First-principles data

formula & symmetry & system & theory & remark & result \\
\hline
breaking of the Si–O bond by an aqueous H$_{2}$PO$_{4}$⁻ ion in a Si(NH$_{2}$)$_{3}$-OSiH$_{3}$ cluster representing silicon oxynitride & - & microsolvated by 3 extra waters, 1 mol/L etchant, associative route & ωB97M-V/C-PCM//B3LYP-D4 & this method missed its lab check; in ωB97M-V/SMD it lies below a neighboring minimum, so is no barrier from that side & relative Gibbs energy of the third transition state (hydrogen transfer, 25 °C, separated reactants = 0) 33.6 kJ/mol \\
fluorinated bixbyite Y2O3(111), with 3.1 bridging F per nm² & - & surface Y atom (bonded to 5 O, and to O of the adsorbate; 1.4 Å below the adsorbate-free surface's top heavy atom) beside reacted acetylacetone (enol) (split into C5H7O2 (on Y) and H (on O)), coverage 0.52 per nm² & r²SCAN ΔSCF on r²SCAN+rVV10 geometries & its lab check passed, but had no case like this; its calibration, in a metal, may not carry over; other products may be lower; less sure for a transition metal in a compound & Y 3d5/2 binding energy (referenced to the vacuum level of the adsorbate-free surface, calibrated to one measured line) 161.37 eV \\
InAs & F-43m & in compression along [110], other stresses relaxed & r²SCAN & - & frequency of the softest non-translational phonon mode in a small supercell under 12% compressive strain (negative values denote imaginary modes) 0.94 THz \\
bond scission in Ta(CH$_{3}$)$_{3}$Cl$_{2}$* to give Ta(CH$_{3}$)$_{2}$Cl$_{2}$* and CH$_{3}$* on Al-terminated Al$_{3}$Ta(110) with a pre-existing Ta adlayer of 17.9 atoms per nm² & - & surface cell area 1.4 nm² & harmonic transition-state theory on RPBE//rev-vdW-DF2 & it may split as it lands; may be too fast, as any rise to the separated fragments isn't counted; DFT didn't follow the whole path; further bonds break past the saddle & log10 k$_{f}$(200 °C) in s⁻¹ 9.2; log10 k$_{f}$(300 °C) in s⁻¹ 9.8; log10 k$_{f}$(400 °C) in s⁻¹ 10.2 \\
MoS2 & - & recoiling Mo atom, 2H polytype, bonded to 6 S, 150-atom cell at 0 K, at r2SCAN+rVV10's lattice, kicked about 3° off the line of one of its bonds, away from that neighbour, 42° from pointing at a bonded neighbour, 47° from the c axis, on a line that passes 1.3 Å from the S atom 3.8 Å ahead, one trajectory after a recoil of 27.1 eV & PBEsol on r²SCAN geometries & not checked against measurements & E$_{stored}$ (relaxed defect configuration) 8.48 eV \\
one extra Rh atom in phosphosilicate glass whose P:Si atomic ratio is 1:8 & - & charge state +2, E$_{F}$ at midgap, averaged over the lowest-energy site of each cell & r²SCAN+rVV10 on r²SCAN geometries & not checked against measurements; the glass is a bond-switching model & heat of solution relative to bulk Rh 5.27 eV; solution energy relative to a free Rh atom -0.52 eV \\
the reaction Al(N(CH3)2)3* → Al(N(CH3)2)2* + N(CH3)2* on Al-terminated θ-CuAl2(001) precovered with 3.3 (Cp) per nm² & - & 1.83 nm² cell & harmonic transition-state theory on RPBE//rev-vdW-DF2 & the surface itself rearranges; the layer rearranges into a higher form than its reference, and a lower one may exist; the search may have missed a lower arrangement of the layer; may be too fast, as any rise to the separated fragments isn't counted; the reactant is unbound in this method, so this means little & log10 k$_{f}$(200 °C) in s⁻¹ -14.9; log10 k$_{f}$(300 °C) in s⁻¹ -10.5; log10 k$_{f}$(400 °C) in s⁻¹ -7.3 \\
hydrogenated amorphous silicon (a-Si:H) containing 10% hydrogen (H$_{12}$Si$_{108}$ supercell) & - & reaction Si-Si + HBr → Si-Br + H-Si of one molecule with one Si-Si bond, for the bond with the lowest-lying transition state identified & r²SCAN on r²SCAN+rVV10 geometries & barely checked against measurements; a learned potential made the glass; probably about 0.2 eV too low, to judge by coupled cluster on molecules; the molecule may have easier ways to react; the attacked bond doesn't fully break & energy barrier relative to the most stable pre-reaction complex at the bond 0.30 eV \\
amorphous In-Ga-Zn oxide (In:Ga:Zn = 2:3:1) & - & metal with a share of the trapped electrons at an O vacancy holding one H (charge -1; with two electrons trapped on metals) & r²SCAN ΔSCF & not checked against measurements; a learned potential made the glass; without the cell's charged background, about 0.2 eV higher per unit of positive charge; some sites may ionize in a larger cell; some sites aren't minima in HSE06; some sites include a lasting rearrangement of the glass; most sites are probably less stable than at charge +1 & Ga 2p XPS binding-energy shift from the element's average in the defect-free film (mean over 24 Ga-occupied sites) -0.56 eV; Ga 2p XPS binding-energy shift from the element's average in the defect-free film (lowest of 24 sites occupied by Ga) -0.98 eV; highest gallium 2p binding-energy shift among the 24 sites occupied by gallium, with that element's mean in the defect-free film taken as zero 0.02 eV; In 3d XPS binding-energy shift from the element's average in the defect-free film (mean over 26 In-occupied sites) -0.42 eV; In 3d XPS binding-energy shift from the element's average in the defect-free film (lowest of 26 sites occupied by In) -0.74 eV; highest indium 3d binding-energy shift among the 26 sites occupied by indium, with that element's mean in the defect-free film taken as zero 0.21 eV \\
the reactant complex of the gas-phase oxidative addition Rh(acac) + HF → RhH(acac)F & - & triplet; acac: acetylacetonate & PW6B95-D3(BJ)//ωB97X-D3(BJ) & not checked against measurements; a ground state's spin is unsure & enthalpy at 298 K with respect to the infinitely separated reactants -45.0 kJ/mol \\
reaction Al(N(CH3)2)2(MeCp)* → Al(N(CH3)2)(MeCp)* + N(CH3)2* on Al-terminated D023-ZrAl3(110) & - & - & rev-vdW-DF2 & this method missed its lab check & activation barrier relative to the adsorbed reactant 0.51 eV; E$_{TS}$ − E(gas-phase reactant) -2.59 eV \\
clean rutile TiO$_{2}$(110) slab & - & ordered monolayer of the carboxylic acid C12H24O3 (R-COOH → RCOO* + H*, R = 11-hydroxyundecyl, H* on a surface anion) & rev-vdW-DF2 & not checked against measurements; sensitive to the slab's thickness; a small difference, which magnifies errors & ΔE$_{rxn}$ per additional molecule for a coverage change from 2.61 to 3.49 nm⁻² (exothermic if negative) -2.5 eV \\